PET-OMat-S (machine-learned potential) run on TiTaNbC3 (titanium tantalum niobium carbide) (space group P-3m1), ordered P-3m1 structure with 0% unlike-atom pairs finished: volume = 11.0 Å^3/atom
SCAN run on Pb4Nb2O9 (lead niobium oxide) (space group P-3m1) finished: m_h* (harmonic average over directions) = 1.516 m_0
MACE-MPA-0 (machine-learned potential) run on Sr2RuSnO6 (strontium ruthenium tin oxide) (space group I4/m), +4.5% strain along the [110] axis, no transverse cell relaxation finished: elastic strain energy = 16.39 meV atom⁻¹, σ (uniaxial, tension positive) = 8.278 GPa
r2SCAN run on VSiC2 (space group P3m1) (remark: without LO-TO splitting) finished: highest Γ-point phonon frequency = 819 cm⁻¹
vdW-DF-cx run on InAlP2 (indium aluminum phosphide) (space group R3m), (0001) biaxial strain, ε = -2% finished: effective mass of electrons = 0.36 m_0
LDA run on MoSe2, sheet, -2% biaxial strain in its plane finished: elastic strain energy = 12.09 meV atom⁻¹, mean in-plane 2D stress (positive = tensile) = -3.265 N/m
LDA run on TaVC2 (tantalum vanadium carbide) (space group P-6m2), -1% strain applied along the [0001] axis finished: volume = 9.7 Å^3/atom
PET-OMat-S (machine-learned potential) run on TaNbN2 (tantalum niobium nitride) (space group P-6), (0001) biaxial strain, ε = -0.8% finished: elastic strain energy = 2.937 meV atom⁻¹, direction-averaged in-plane stress σ_ip (positive for tension) = -5.119 GPa